DFT results

orthorhombic MgZnO2 (010) surface (Pmc21), 5.6 Å slab
functional: r2SCAN
mean NN distance: 1.886 Å
film thickness (nucleus to nucleus): 3.702 Å
minimum distance between any two atoms: 1.878 Å